Simulation summary

NbAsO5 (space group C2/c) was studied in the Bethe-Salpeter equation for an X-ray absorption spectrum (on r2SCAN's bands) (remark: at one of O's 3 sites), where its Bethe–Salpeter O 1s photoabsorption cross section at the lowest-energy peak equals 2.12 Mb.

pre-perovskite lead titanium oxide was studied in the Bethe-Salpeter equation for an X-ray absorption spectrum (on r2SCAN's bands) (remark: at one of O's 3 sites), where its Bethe–Salpeter O 1s photoabsorption cross section at the lowest-energy peak equals 1.61 Mb.

monoclinic Ti2Sc2O7 (space group #15) (element: O, site: O5) was studied in the Bethe-Salpeter equation for an X-ray absorption spectrum (on r2SCAN's bands) (remark: at one of O's 7 sites), where its Bethe–Salpeter O 1s photoabsorption cross section at the lowest-energy peak equals 1.73 Mb.

orthorhombic GaSm3O6 (space group #36) (element: O, site: O4) was studied in the Bethe-Salpeter equation for an X-ray absorption spectrum (on r2SCAN's bands) (remark: at one of O's 4 sites), where its Bethe–Salpeter O 1s photoabsorption cross section at the lowest-energy peak equals 1.98 Mb.

Within the Bethe-Salpeter equation for an X-ray absorption spectrum (on r2SCAN's bands), orthorhombic Sc3BO6 (space group #62) (element: O) (remark: at one of O's 4 sites) is found to have a Bethe–Salpeter O 1s photoabsorption cross section at the lowest-energy peak of 1.30 Mb.

Within the Bethe-Salpeter equation for an X-ray absorption spectrum (on r2SCAN's bands), Ag3VO4 (space group I-42m) is found to have a Bethe–Salpeter O 1s photoabsorption cross section at the lowest-energy peak of 1.91 Mb.

Within the Bethe-Salpeter equation for an X-ray absorption spectrum (on r2SCAN's bands), rhombohedral Nb2Sr3O8 (space group #166) is found to have a Bethe–Salpeter O 1s photoabsorption cross section at the lowest-energy peak of 2.53 Mb.

monoclinic W2LuLiO8 (space group #13) (element: O, site: O2) was studied in the Bethe-Salpeter equation for an X-ray absorption spectrum (on r2SCAN's bands) (remark: at one of O's 4 sites), where its Bethe–Salpeter O 1s photoabsorption cross section at the lowest-energy peak equals 3.05 Mb.

triclinic W2CuBiO8 (space group #2) was studied in the Bethe-Salpeter equation for an X-ray absorption spectrum (on r2SCAN's bands), where its Bethe–Salpeter O 1s photoabsorption cross section at the lowest-energy peak equals 2.98 Mb.

rhombohedral Sr3LiSbO6 (space group #167) was studied in the Bethe-Salpeter equation for an X-ray absorption spectrum (on r2SCAN's bands), where its Bethe–Salpeter O 1s photoabsorption cross section at the lowest-energy peak equals 1.38 Mb.

HoGaO3 (space group Pnma) was studied in the Bethe-Salpeter equation for an X-ray absorption spectrum (on r2SCAN's bands), where its Bethe–Salpeter O 1s photoabsorption cross section at the lowest-energy peak equals 2.12 Mb.

Within the Bethe-Salpeter equation for an X-ray absorption spectrum (on r2SCAN's bands), β-V2O5 (space group P21/m) is found to have a Bethe–Salpeter O 1s photoabsorption cross section at the lowest-energy peak of 2.47 Mb.

orthorhombic Ti2Ca3O7 (space group #36) was studied in the Bethe-Salpeter equation for an X-ray absorption spectrum (on r2SCAN's bands), where its Bethe–Salpeter O 1s photoabsorption cross section at the lowest-energy peak equals 1.61 Mb.

Within the Bethe-Salpeter equation for an X-ray absorption spectrum (on r2SCAN's bands), In7GeIrO8 (space group F-43m) (remark: at one of O's 2 sites) is found to have a Bethe–Salpeter O 1s photoabsorption cross section at the lowest-energy peak of 1.78 Mb.

orthorhombic VMg2BiO6 (space group #63) was studied in the Bethe-Salpeter equation for an X-ray absorption spectrum (on r2SCAN's bands) (remark: at one of O's 3 sites), where its Bethe–Salpeter O 1s photoabsorption cross section at the lowest-energy peak equals 2.93 Mb.

orthorhombic Ag2NO3Cl (space group #62) was studied in the Bethe-Salpeter equation for an X-ray absorption spectrum (on r2SCAN's bands) (remark: at one of O's 2 sites), where its Bethe–Salpeter O 1s photoabsorption cross section at the lowest-energy peak equals 2.25 Mb.

Within the Bethe-Salpeter equation for an X-ray absorption spectrum (on r2SCAN's bands), La2Ti2O7 (space group Cmc21) (remark: at one of O's 7 sites) is found to have a Bethe–Salpeter O 1s photoabsorption cross section at the lowest-energy peak of 1.46 Mb.

Within the Bethe-Salpeter equation for an X-ray absorption spectrum (on r2SCAN's bands), Aurivillius-phase calcium bismuth tantalate (space group #36) (remark: at one of O's 5 sites) is found to have a Bethe–Salpeter O 1s photoabsorption cross section at the lowest-energy peak of 1.84 Mb.

Within the Bethe-Salpeter equation for an X-ray absorption spectrum (on r2SCAN's bands), monoclinic SnGeO4 (space group #13) (remark: at one of O's 2 sites) is found to have a Bethe–Salpeter O 1s photoabsorption cross section at the lowest-energy peak of 1.80 Mb.

Within the Bethe-Salpeter equation for an X-ray absorption spectrum (on r2SCAN's bands), orthorhombic VCdCuO4 (space group #63) (remark: at one of O's 2 sites) is found to have a Bethe–Salpeter O 1s photoabsorption cross section at the lowest-energy peak of 2.06 Mb.

trigonal KCdZn2B2O6F (space group #163) was studied in the Bethe-Salpeter equation for an X-ray absorption spectrum (on r2SCAN's bands), where its Bethe–Salpeter O 1s photoabsorption cross section at the lowest-energy peak equals 2.15 Mb.

Bi2WO6 (space group Aea2) was studied in the Bethe-Salpeter equation for an X-ray absorption spectrum (on r2SCAN's bands) (remark: at one of O's 3 sites), where its Bethe–Salpeter O 1s photoabsorption cross section at the lowest-energy peak equals 2.17 Mb.

Within the Bethe-Salpeter equation for an X-ray absorption spectrum (on r2SCAN's bands), hexagonal GaInO3 (space group #194) is found to have a Bethe–Salpeter O 1s photoabsorption cross section at the lowest-energy peak of 2.20 Mb.

Within the Bethe-Salpeter equation for an X-ray absorption spectrum (on r2SCAN's bands), triclinic Al3Ca2O6F (space group #2) (remark: at one of O's 12 sites) is found to have a Bethe–Salpeter O 1s photoabsorption cross section at the lowest-energy peak of 1.71 Mb.